Calculated properties

monoclinic vanadium(III) oxide by r²SCAN linear response → energy width of the spin-wave dispersion from a linear-response (LR) calculation 173 meV, Weiss constant θ from linear-response Jij -76 K, spin-wave velocity (linear response) 26.7 km/s, molecular-field Néel point from a linear-response calculation 447 K [lab value: V2O3 (R-3c): Curie-Weiss temperature = -600 K (metallic state)]
tetragonal FeCsTe2 [#119] by r²SCAN linear response → energy width of the spin-wave dispersion from a linear-response (LR) calculation 132 meV, Weiss constant θ from linear-response Jij -1047 K, spin-wave velocity (linear response) 59.9 km/s, molecular-field Néel point from a linear-response calculation 1041 K
O3-TiNaO2 [#166] by r²SCAN linear response → energy width of the spin-wave dispersion from a linear-response (LR) calculation 709 meV, Weiss constant θ from linear-response Jij 609 K, molecular-field Néel point from a linear-response calculation 623 K
orthorhombic MnBaCl5 [#47] by r²SCAN linear response → energy width of the spin-wave dispersion from a linear-response (LR) calculation 37 meV, Weiss constant θ from linear-response Jij -254 K, spin-wave velocity (linear response) 26.9 km/s
tetragonal PdCoK2F6 [#123] by r²SCAN linear response → energy width of the spin-wave dispersion from a linear-response (LR) calculation 346 meV, Weiss constant θ from linear-response Jij -444 K, spin-wave velocity (linear response) 41.4 km/s, molecular-field Néel point from a linear-response calculation 875 K
NaLiCoN [Pmmm] by r²SCAN linear response → energy width of the spin-wave dispersion from a linear-response (LR) calculation 589 meV, Weiss constant θ from linear-response Jij -1164 K, spin-wave velocity (linear response) 303.3 km/s, molecular-field Néel point from a linear-response calculation 1474 K
LiCu3O4 [Cmmm] by r²SCAN linear response → energy width of the spin-wave dispersion from a linear-response (LR) calculation 344 meV, Weiss constant θ from linear-response Jij -225 K, spin-wave velocity (linear response) 134.4 km/s
tetragonal NiCa2O2Cl2 [#139] by r²SCAN linear response → energy width of the spin-wave dispersion from a linear-response (LR) calculation 142 meV, Weiss constant θ from linear-response Jij -439 K, spin-wave velocity (linear response) 60.6 km/s
BaNiF4 [Cmc21] by r²SCAN linear response → energy width of the spin-wave dispersion from a linear-response (LR) calculation 46 meV, Weiss constant θ from linear-response Jij -176 K, spin-wave velocity (linear response) 23.3 km/s
tetragonal CoRa2F6 [#139] by r²SCAN linear response → energy width of the spin-wave dispersion from a linear-response (LR) calculation 34 meV, Weiss constant θ from linear-response Jij -190 K, spin-wave velocity (linear response) 15.2 km/s
hexagonal Ni3Se2S [#194] by r²SCAN linear response → energy width of the spin-wave dispersion from a linear-response (LR) calculation 348 meV, Weiss constant θ from linear-response Jij -538 K, spin-wave velocity (linear response) 104.3 km/s
tetragonal ordered Rb0.5K0.5PdF3 [#123] by r²SCAN linear response → energy width of the spin-wave dispersion from a linear-response (LR) calculation 378 meV, Weiss constant θ from linear-response Jij -1022 K, spin-wave velocity (linear response) 142.8 km/s
barium monoferrite (Fe2BaS4) [#87] by r²SCAN linear response → energy width of the spin-wave dispersion from a linear-response (LR) calculation 262 meV, Weiss constant θ from linear-response Jij -2500 K, spin-wave velocity (linear response) 111.0 km/s, molecular-field Néel point from a linear-response calculation 2170 K
tetragonal Mg2CuO2Cl2 [#139] by r²SCAN linear response → energy width of the spin-wave dispersion from a linear-response (LR) calculation 597 meV, Weiss constant θ from linear-response Jij -272 K, spin-wave velocity (linear response) 192.2 km/s, molecular-field Néel point from a linear-response calculation 533 K